Compound  Space group  Theory  Average atomic basin volume of copper from Bader analysis [Å³]  Average atomic basin volume of indium from Bader analysis [Å³]  Average atomic basin volume of selenium from Bader analysis [Å³]
In3CuSe5  P1  r²SCAN+rVV10  15.6  21.0  32.3